Calculated properties

Ta5Pd in P4/mmm; HSE06; calculated bandgap 0.00 eV
CrPd14Te in P4/mmm, tetragonal; PBEsol+DMFT; max. long-lived d moment (PM state) 4.407 μ_B; highest instantaneous on-site magnetic moment of the d electrons 4.482 μ_B